DFT results

Compound  Symmetry  Case  Method  Remark  Electron affinity [eV]  experiment
(100) Cd₃Se₂Te surface  Imm2  13.2 Å thick film  LDA  -  4.72  -
(010) SrCa₅Se₆ surface  C2/m  6.3 Å thick film  HSE06  -  2.64  -
Cs2NbSeCl5  I4mm  (100) surface, 14.6 Å film  LDA  -  4.81  -
(110) FrRbMnF₆ surface  F-43m  9.4 Å thick film  PBEsol  -  4.49  -
(110) CdPo surface  F-43m  7.1 Å thick film  LDA  -  4.21  -
(100) NaBTiO₄ surface  I-4  12.3 Å thick film  BLYP  -  3.79  -
(11-20) Li₃CuCl₄ surface  R3m  7.6 Å thick film  HSE06  -  2.01  -
(100) RbBa₂TaO₅ surface  Immm  8.1 Å thick film  r2SCAN  -  0.67  -
(001) orthorhombic antiperovskite Ba₃GeO surface  -  7.4 Å thick film  r2SCAN  -  1.53  -
SiSb2Te4  R-3m  sheet, 1 layer  LDA  -  4.33  -
Ba₄PbAt₄  -  thin (001)-oriented layer, thickness ≈ 11 Å, indices referred to the ordered cell  TASK  -  1.47  -
KCuCl₂  -  thin (11-20)-oriented layer, approximately 10 Å thick, indexed in the ordered unit cell, with Cs on the outermost K sites  PBEsol  -  1.82  -
MnC₂O₆  R-3  two-dimensional (2D) nanosheet, 1-layer-thick film  HSE06  -  5.66  -
(10-11) hexagonal La₂O₃ surface  -  5.9 Å thick film  r2SCAN+D3(BJ)-ATM+SOC  -  0.89  La2O3 (P-3m1): electron affinity = 1.9 eV
Sb₂STe₂  Pm  two-dimensional (2D) nanosheet, 1-layer-thick film  r2SCAN+rVV10  doubtful  4.47  -
CaCuBi  -  thin (110)-oriented layer, about 9 Å thick, with magnesium in place of the outermost calcium  HSE06  -  3.89  -